Ti₃Mo₂Si₃ [Amm2, #38], neutral v_{Ti} defect (8-fold site), 32-site supercell | DFT (LDA) | density of states within about 0.4 eV of the Fermi level: 0.768 states/eV per atom
TiCu₂Al [P4mm, #99], neutral v_{Cu} defect (next to 1 Al, 4 Cu and 4 Ti), 48-site supercell | DFT (r2SCAN) | density of states within about 0.4 eV of the Fermi level: 0.447 states/eV per atom
Cu₂HgSnS₃Te [Cm, #8], As_{S} defect (site 2 of 2), 1 out of 12 | DFT-PBEsol | density of states within about 0.4 eV of the Fermi level: 0.272 states/eV per atom
Ni3CuAl6 [P3m1], Ga substituting for Al (site 1 of 6), 4.17% Ga | mBEEF | density of states within about 0.4 eV of the Fermi level: 0.221 states/eV per atom
Hf₇ZrC₃N₅ [P3m1, #156], O_{N} defect (site 1 of 5), 20% O doping | r²SCAN+rVV10 | density of states within about 0.4 eV of the Fermi level: 0.251 states/eV per atom
Rh₃Al₂Pt₂₂ [Fmm2, #42], middle impurity pair | DFT (r2SCAN) | density of states within about 0.4 eV of the Fermi level: 1.102 states/eV per atom | interaction energy of the pair (negative for attraction): 0.038 eV
CaPt₃Al₂ [P6/mmm, #191], Sc_{Ca} defect, 25% Sc doping | r²SCAN+SOC (remark: doubtful) | density of states within about 0.4 eV of the Fermi level: 0.320 states/eV per atom
A15 V₃Ir, Ni_{Ir} defect, 1 out of 8 | DFT-PBEsol | density of states within about 0.4 eV of the Fermi level: 0.876 states/eV per atom
Y₃ZrO [Pm3̄m, #221] | OFR2 | density of states within about 0.4 eV of the Fermi level: 1.206 states/eV per atom
TaNb₂ReS₈ [Imm2, #44], Se_{S} defect (site 3 of 4), 1 out of 16 | HSE06+D3(BJ) (remark: doubtful: the cells may differ in a second way, such as a distortion that only some of them made, so their differences needn't come from the stated change) | density of states within about 0.4 eV of the Fermi level: 0.260 states/eV per atom
MnFe₄Pt₄Ni [P4mm, #99] | DFT (r2SCAN) (remark: not the ground state) | density of states within about 0.4 eV of the Fermi level: 0.609 states/eV per atom | spin polarisation near the Fermi level: -52.48 % | largest spin moment on one atom: 3.886 μB
Rh3CoAl4 [P4/mmm] | DFT-PBEsol | density of states within about 0.4 eV of the Fermi level: 0.316 states/eV per atom | spin polarisation near the Fermi level: 7.33 % | largest spin moment on one atom: 0.330 μB
YPdAl₅ [P4/mmm, #123] | r²SCAN+SOC | density of states within about 0.4 eV of the Fermi level: 0.282 states/eV per atom
Ag₉ZnIn₂ [P4/mmm, #123], Au_{In} defect, 1 out of 4 | DFT-PBEsol | density of states within about 0.4 eV of the Fermi level: 0.286 states/eV per atom
AlNbCN [P3m1, #156], neutral v_{Nb} defect (next to 4 C), 36-site supercell | HISS | density of states within about 0.4 eV of the Fermi level: 0.228 states/eV per atom
WPt₄ [C2/m, #12], Ni_{Pt} defect, 1 out of 24 | hybrid DFT (HSE06) | density of states within about 0.4 eV of the Fermi level: 0.597 states/eV per atom